[ωB97M-V//r2SCAN+rVV10] AlMe2Cl adsorbed on Si0.5Ge0.5(100)-(2×1), with one H on each dimer atom, associative (non-dissociative) adsorption at 0.82 nm⁻² (remark: not checked against measurements; one random arrangement of the alloy): adsorption energy relative to ½ [AlMe2Cl]2 = -0.02 eV
[rev-vdW-DF2//r2SCAN+rVV10] AlCl3 on amorphous HfO2 (6.7 F per nm²), associative (non-dissociative) adsorption at 0.84 nm⁻² (remark: not checked against measurements; one small patch, and a learned potential made the glass; the surface is metastable, as it has a lower form): adsorption energy relative to ½ Al2Cl6 = -1.32 eV
[r2SCAN+rVV10] AlCl3 adsorption on TiN(111) carrying a complete F overlayer in the positions of the next N plane, associative (non-dissociative) adsorption at 1.08 nm⁻² (remark: not checked against measurements; an idealized termination; at best metastable, as a reacted form is lower in r2SCAN+rVV10): adsorption energy relative to ½ Al2Cl6 = -0.07 eV
[HSE06-D3//r2SCAN+rVV10] Me2AlCl on bare Cu2O(111), associative (non-dissociative) adsorption at 0.81 nm⁻² (remark: not checked against measurements; the surface is metastable, as it has a lower form; at best metastable, as a reacted form is lower in r2SCAN+rVV10): adsorption energy relative to ½ [AlMe2Cl]2 = -2.55 eV
[HSE06-D3//r2SCAN+rVV10] AlMe3 adsorbed on β-Si3N4(0001) with 6.0 OH and 6.0 NH per nm², associative (non-dissociative) adsorption at 0.67 nm⁻² (remark: not checked against measurements; the surface is metastable, as it has a lower form): adsorption energy referenced to ½ (AlMe3)2 = -0.68 eV
[rev-vdW-DF2] atomic Si on the ferromagnetic Co(0001) surface, 2.1 Si atoms/nm², most stable site (remark: this method missed its lab check on pure metals): adsorption energy (Si taken from solid Si, negative if exothermic) = -0.35 eV
[BEEF-vdW on rescaled rev-vdW-DF2 geometries] atomic H on the Si-terminated NiSi2(111) surface, 2.0 H atoms/nm², most stable site (remark: the same calculation in rev-vdW-DF2 missed its lab check on pure metals): adsorption energy of H relative to ½ H2(g) (negative = exothermic) = -0.26 eV
[BEEF-vdW on rescaled rev-vdW-DF2 geometries] atomic O on the Ru/Si-terminated CsCl-type RuSi(110) surface, O coverage 1.4 atoms/nm², lowest-energy site (remark: the same calculation in rev-vdW-DF2 missed its lab check on pure metals): adsorption energy Ead of oxygen with μ_O = E(H2O) − E(H2) (gas-phase molecules, Ead < 0 exothermic) = -0.07 eV
[r2SCAN+rVV10] AlMe2Cl adsorbed on amorphous SiO2 with 4.1 F per nm², associative (non-dissociative) adsorption at 0.69 nm⁻² (remark: not checked against measurements; one small patch, and a learned potential made the glass; the surface is metastable, as it has a lower form; at best metastable, as a reacted form is lower in r2SCAN+rVV10): adsorption energy relative to ½ [AlMe2Cl]2 = 0.01 eV
[ωB97M-V//r2SCAN+rVV10] Al-adatom-stabilized clean AlN(0001)-(2×2) surface, reaction GaCl(g) → GaCl* (adsorption of a growth species), 1.00 nm² surface cell (remark: not checked against measurements; includes a rearrangement of the surface): energy of the adsorbed system relative to the separated surface and adsorbate = -2.23 eV
[RPBE//r2SCAN+rVV10] clean Ge(001)-(2×1) surface, reaction Sb2(g) → Sb2* (adsorption of a growth species), 2.56 nm² surface cell (remark: not checked against measurements): energy of the adsorbed system relative to the separated surface and adsorbate = -2.29 eV
[BEEF-vdW on rescaled rev-vdW-DF2 geometries] atomic H adsorbate on the Al-terminated Al3Ta (110) facet, H coverage 1.4 atoms/nm², lowest-energy site (remark: the same calculation in rev-vdW-DF2 missed its lab check on pure metals): adsorption energy of H relative to ½ H2(g) (negative = exothermic) = 0.13 eV
[RPBE on rescaled rev-vdW-DF2 geometries] atomic B on the Al-terminated θ-CuAl2(001) surface, B coverage 1.4 atoms/nm², lowest-energy site (remark: the same calculation in rev-vdW-DF2 missed its lab check on pure metals): adsorption energy for BH3(g) + * → B* + 3/2 H2(g) (negative if exothermic) = 0.04 eV
[RPBE-D3//r2SCAN+rVV10] AlMe3 adsorbed on GaAs(100)-(2×2), ending in As dimers with one H each, associative (non-dissociative) adsorption at 0.78 nm⁻² (remark: not checked against measurements): adsorption energy referenced to ½ (AlMe3)2 = -0.42 eV
[rev-vdW-DF2] Cl adsorbed on Al/Sc-terminated Al3Sc(111), Cl coverage 1.1 atoms/nm², lowest-energy site (remark: this method missed its lab check on pure metals): adsorption energy (Cl taken from gaseous HCl minus ½ H2, negative if exothermic) = -1.69 eV
[r2SCAN+rVV10] H-covered InN(0001) with a 2×2 N-adatom reconstruction, reaction GaCl(g) → GaCl* (adsorption of a growth species), 1.30 nm² surface cell (remark: not checked against measurements; a bond of the slab itself opens): energy of the adsorbed system relative to the separated surface and adsorbate = -1.88 eV
[RPBE-D3//r2SCAN+rVV10] AlMe2Cl adsorbed on hydroxylated wurtzite ZnO(10-10), with 3.0 terminal OH, 3.0 bridging OH and 3.0 H2O per nm², associative (non-dissociative) adsorption at 0.75 nm⁻² (remark: not checked against measurements; a bond of the surface opens): adsorption energy relative to ½ [AlMe2Cl]2 = -1.20 eV
[RPBE-D3(0) on r2SCAN+rVV10 geometries] one Xe atom on suspended graphene with a hexagonal hexavacancy whose 6 edge carbons are substituted with N (remark: r2SCAN+rVV10 missed its lab check on the few such cases measured): energy of the physisorbed state relative to the separated adsorbate and surface = -0.196 eV
[rev-vdW-DF2] atomic H on the Ni-terminated δ-Ni2Si(100) surface, axes b < a < c, 1.9 H atoms/nm², most stable site (remark: this method missed its lab check on pure metals; the clean slab may be magnetic): adsorption energy of H relative to ½ H2(g) (negative = exothermic) = -0.31 eV
[RPBE on rescaled rev-vdW-DF2 geometries] atomic C on the Rh(100) surface, 1.7 C atoms/nm², most stable site (remark: the same calculation in rev-vdW-DF2 missed its lab check on pure metals): formation energy of adsorbed carbon from CH4(g) with 2 H2(g) as byproduct (negative means exothermic) = 0.94 eV
[rev-vdW-DF2 on r2SCAN+rVV10 geometries] one CO2 molecule on free-standing monolayer h-BN with a ten-atom hole (two fused rings) whose 8 rim atoms each carry one H, the relaxed defect's two sides differ, and one is called the upper (remark: r2SCAN+rVV10 missed its lab check on the few such cases measured): adsorption energy (in its physisorption well on the upper side, negative if bound) = -0.201 eV
[ωB97M-V//r2SCAN+rVV10] AlMe2Cl adsorbed on hydroxylated bixbyite In2O3(111), with 3.4 bridging OH per nm², coverage 0.56 per nm², intact (remark: not checked against measurements; at best metastable, as a reacted form is lower in r2SCAN+rVV10): adsorption energy relative to ½ [AlMe2Cl]2 = -2.07 eV
[r2SCAN+rVV10] AlCl3 adsorption complex on clean Ir(111), associative (non-dissociative) adsorption at 0.98 nm⁻² (remark: this method missed its lab check): adsorption energy relative to ½ Al2Cl6 = -1.55 eV
[rev-vdW-DF2//r2SCAN+rVV10] AlMe2Cl adsorbed on Si(100)-(2×1), with one OH and one H on each dimer, and every OH on the same side of the row, associative (non-dissociative) adsorption at 0.85 nm⁻² (remark: not checked against measurements): adsorption energy relative to ½ [AlMe2Cl]2 = -0.85 eV